Calculated properties

- tetragonal (P42/nmc) Hf0.5Zr0.5O2 with Ge on 6.25% of the cation sites, clamped to the polar phase's (111) plane at -3% biaxial strain, in its own lowest orientation, one quasi-random Hf15Zr15Ge2O64 cell: r²SCAN+rVV10 (remark: the tetragonal cell is distorted, and is tetragonal only on average) V per cation 33.25 Å^3, average in-plane stress (positive = tensile, negative = compressive) -3.0 GPa
- polar orthorhombic (Pca21) ZrO2 with La on 3.12% of the cation sites and Ta on 3.12% of the cation sites, stress-free, one quasi-random Zr30LaTaO64 cell: r²SCAN+rVV10 V per cation 34.20 Å^3, average anion off-centering along the polar direction, relative to the fluorite sites 0.285 Å
- wurtzite-structure AlN containing 25 at.% magnesium and 12.5 at.% tantalum relative to total cations, (0001) film at -1% biaxial strain, one quasi-random Al30Mg12Ta6N48 cell, uniform polarization reversal through the layered hexagonal structure: r²SCAN+rVV10 volume per cation site at the transition state 19.85 Å^3, saddle-point c/a ratio 1.418, theoretical band gap (at the transition state) 0.93 eV
- polar orthorhombic (Pca21) Hf0.5Zr0.5O2 with Sm on 6.25% of the cation sites and compensating vacancies on 1.56% of the O sites, stress-free, one quasi-random Hf15Zr15Sm2O63 cell, uniform polarization reversal with oxygen crossing the cation planes, through Pbcm: r²SCAN+rVV10 (remark: 4f levels left out) volume per cation site at the transition state 33.29 Å^3, theoretical band gap (at the transition state) 3.90 eV
- orthorhombic antipolar ZrO2 (space group No. 61, Pbca) containing germanium on 6.25% of its cation sites, clamped to the polar phase's (111) plane at -2% biaxial strain, in its own lowest orientation, one quasi-random Zr30Ge2O64 cell: r²SCAN+rVV10 V per cation 32.79 Å^3, average in-plane stress (positive = tensile, negative = compressive) -5.3 GPa
- rs-AlN with 4.17 cation% Ca and 4.17 cation% Zr, stress-free, one quasi-random Al44Ca2Zr2N48 cell: r²SCAN+rVV10 V per cation 17.34 Å^3
- polar orthorhombic (Pca21) ZrO2 with Sc on 6.25% of the cation sites and compensating vacancies on 1.56% of the O sites, (111) film at -3% biaxial strain, one quasi-random Zr30Sc2O63 cell, lowest unconstrained path found for polarization reversal in 32 formula units: r²SCAN+rVV10 volume per cation site at the transition state 33.04 Å^3, theoretical band gap (at the transition state) 4.11 eV
- wurtzite Al0.75Sc0.25N alloyed with B at 2.08% of the cation sites, stress-free, one quasi-random Al35Sc12BN48 cell: r²SCAN+rVV10 V per cation 22.21 Å^3, axial ratio 1.548, average internal parameter u 0.3917
- cerium-doped HfO2 in the polar Pca2_1 phase, Ce on 6.25% of cation sites, (001) film at 0% biaxial strain, one quasi-random Hf30Ce2O64 cell: r²SCAN+rVV10 V per cation 33.61 Å^3, average anion off-centering along the polar direction, relative to the fluorite sites 0.279 Å, average in-plane stress (positive = tensile, negative = compressive) 0.0 GPa
- polar orthorhombic (Pca21) Hf0.5Zr0.5O2 with Sb on 6.25% of the cation sites and compensating vacancies on 1.56% of the O sites, stress-free, one quasi-random Hf15Zr15Sb2O63 cell, uniform polarization reversal through the tetragonal structure: r²SCAN+rVV10 (remark: the tetragonal structure is distorted) volume per cation site at the transition state 33.88 Å^3, theoretical band gap (at the transition state) 2.87 eV
- polar orthorhombic (Pca21) ZrO2 with Lu on 6.25% of the cation sites and Ta on 6.25% of the cation sites, stress-free, one quasi-random Zr28Lu2Ta2O64 cell: r²SCAN+rVV10 V per cation 33.87 Å^3, average anion off-centering along the polar direction, relative to the fluorite sites 0.287 Å
- wurtzite ZnO alloyed with Mn at 8.33% of the cation sites, stress-free, one quasi-random Zn44Mn4O48 cell: r²SCAN+rVV10 V per cation 23.64 Å^3, axial ratio 1.610, average internal parameter u 0.3797, net spin magnetic moment of the simulation cell, parallel initial spins 20 μB
- polar orthorhombic (Pca21) Hf0.5Zr0.5O2 with Gd on 6.25% of the cation sites and compensating vacancies on 1.56% of the O sites, (001) film at -3% biaxial strain, one quasi-random Hf15Zr15Gd2O63 cell, uniform polarization reversal with oxygen crossing the cation planes, through Pbcm: r²SCAN+rVV10 (remark: 4f levels left out) volume per cation site at the transition state 32.53 Å^3, theoretical band gap (at the transition state) 3.73 eV
- wurtzite-structure AlN, (0001) film at -2% biaxial strain: r²SCAN+rVV10 V per cation 20.13 Å^3, axial ratio 1.652, average internal parameter u 0.3763, average in-plane stress (positive = tensile, negative = compressive) -10.7 GPa
- tellurium-doped HfO2 in the polar Pca2_1 phase, Te on 3.12% of cation sites, stress-free, one quasi-random Hf31TeO64 cell: r²SCAN+rVV10 V per cation 33.27 Å^3, average anion off-centering along the polar direction, relative to the fluorite sites 0.282 Å
- wurtzite ZnO with Sr on 16.7% of the cation sites, stress-free, one quasi-random Zn40Sr8O48 cell, lowest unconstrained path found for polarization reversal in 48 formula units: r²SCAN+rVV10 volume per cation site at the transition state 26.20 Å^3, saddle-point c/a ratio 1.607, theoretical band gap (at the transition state) 1.53 eV
- monoclinic (P21/c) Hf0.5Zr0.5O2 with Ga on 6.25% of the cation sites and compensating vacancies on 1.56% of the O sites, clamped to the polar phase's (001) plane at -1% biaxial strain, in its own lowest orientation, one quasi-random Hf15Zr15Ga2O63 cell: r²SCAN+rVV10 V per cation 33.89 Å^3, average in-plane stress (positive = tensile, negative = compressive) -4.2 GPa
- polar orthorhombic (Pca21) HfO2 with Sc on 6.25% of the cation sites and compensating vacancies on 1.56% of the O sites, stress-free, one quasi-random Hf30Sc2O63 cell: r²SCAN+rVV10 V per cation 33.14 Å^3, average anion off-centering along the polar direction, relative to the fluorite sites 0.272 Å
- tetragonal (P42/nmc) Hf0.5Zr0.5O2 with Ni on 6.25% of the cation sites and compensating vacancies on 3.12% of the O sites, stress-free, one quasi-random Hf15Zr15Ni2O62 cell: r²SCAN+rVV10 V per cation 32.99 Å^3, net spin magnetic moment of the simulation cell, parallel initial spins 4 μB
- Gd-doped layered hexagonal GaN (33.3% of cation sites, layers held flat), stress-free, one quasi-random Ga32Gd16N48 cell: r²SCAN+rVV10 V per cation 26.77 Å^3, axial ratio 1.381
- Pca2₁ Hf0.5Zr0.5O2, (001) film at 0% biaxial strain, one quasi-random Hf16Zr16O64 cell, uniform polarization reversal through the tetragonal structure: r²SCAN+rVV10 volume per cation site at the transition state 33.58 Å^3, theoretical band gap (at the transition state) 4.93 eV
- polar orthorhombic (Pca21) Hf0.5Zr0.5O2 with Ge on 6.25% of the cation sites and Ti on 6.25% of the cation sites, stress-free, one quasi-random Hf14Zr14Ge2Ti2O64 cell: r²SCAN+rVV10 V per cation 33.17 Å^3, average anion off-centering along the polar direction, relative to the fluorite sites 0.227 Å
- non-polar orthorhombic (Pbcn) HfO2, clamped to the polar phase's (001) plane at +2% biaxial strain, in its own lowest orientation: r²SCAN+rVV10 V per cation 37.72 Å^3, average in-plane stress (positive = tensile, negative = compressive) 11.8 GPa
- polar orthorhombic (Pca21) ZrO2 with La on 6.25% of the cation sites and Ta on 6.25% of the cation sites, stress-free, one quasi-random Zr28La2Ta2O64 cell, uniform polarization reversal through the tetragonal structure: r²SCAN+rVV10 volume per cation site at the transition state 34.62 Å^3, theoretical band gap (at the transition state) 4.29 eV
- Pca2₁ ZrO2 with 6.25% Y on cation sites and 3.12% F on anion sites, stress-free, one quasi-random Zr30Y2O62F2 cell: r²SCAN+rVV10 V per cation 34.28 Å^3, average anion off-centering along the polar direction, relative to the fluorite sites 0.284 Å
- tetragonal (P42/nmc) ZrO2 with N on 3.12% of the anion sites and compensating vacancies on 1.56% of the O sites, clamped to the polar phase's (111) plane at 0% biaxial strain, in its own lowest orientation, Zr32O61N2 cell: r²SCAN+rVV10 V per cation 33.64 Å^3, average in-plane stress (positive = tensile, negative = compressive) 0.8 GPa
- wurtzite AlN alloyed with Y at 33.3% of the cation sites, stress-free, one quasi-random Al32Y16N48 cell, lowest unconstrained path found for polarization reversal in 48 formula units: r²SCAN+rVV10 volume per cation site at the transition state 25.47 Å^3, saddle-point c/a ratio 1.568, theoretical band gap (at the transition state) 3.11 eV
- polar orthorhombic (Pca21) ZrO2 with La on 6.25% of the cation sites and compensating vacancies on 1.56% of the O sites, (111) film at +2% biaxial strain, one quasi-random Zr30La2O63 cell: r²SCAN+rVV10 V per cation 35.32 Å^3, average anion off-centering along the polar direction, relative to the fluorite sites 0.249 Å, average in-plane stress (positive = tensile, negative = compressive) 5.6 GPa
- polar orthorhombic (Pca21) ZrO2 with Ti on 6.25% of the cation sites, (001) film at -1% biaxial strain, one quasi-random Zr30Ti2O64 cell: r²SCAN+rVV10 V per cation 33.14 Å^3, average anion off-centering along the polar direction, relative to the fluorite sites 0.294 Å, average in-plane stress (positive = tensile, negative = compressive) -4.4 GPa
- polar orthorhombic (Pca21) HfO2 with Sc on 3.12% of the cation sites and Nb on 3.12% of the cation sites, stress-free, one quasi-random Hf30ScNbO64 cell: r²SCAN+rVV10 V per cation 33.02 Å^3, average anion off-centering along the polar direction, relative to the fluorite sites 0.286 Å
- B1-phase Al0.75Sc0.25N with Ti occupying 12.5% of the cation sites and 4.17% of the cation sites vacant for charge compensation, stress-free, one quasi-random Al28Sc12Ti6N48 cell: r²SCAN+rVV10 V per cation 18.50 Å^3
- Yb-doped antipolar orthorhombic Pbca HfO2 with 12.5% Yb on the cation sites and 3.12% charge-compensating O vacancies on the O sites, stress-free, one quasi-random Hf28Yb4O62 cell: r²SCAN+rVV10 V per cation 33.57 Å^3